Computed values

compound	symmetry	case	functional	remark	isotropic hyperfine parameter a for ¹¹B [MHz]	dipolar hyperfine coupling T of ¹¹B (A∥ = a_iso + 2T) [MHz]
h-BN	P63/mmc	Mg on B's site next to a vacancy of N, at the measured lattice, charge +1, spin 1/2, about Cs symmetry, nucleus: B with 3 N at 1.42 to 1.44 Å, 1.42 Å from the atom with the most spin, mean of 2 alike	r2SCAN on HSE06 geometries	in a test radical the isotropic part was over 25% off the all-electron value	-13.8	2.39